When corundum-structured Ga₂O₃(0001) with a Co(0001) overlayer is calculated with r²SCAN+rVV10 with HSE06 band edges, the barrier height Φ_Bn is 2.12 eV.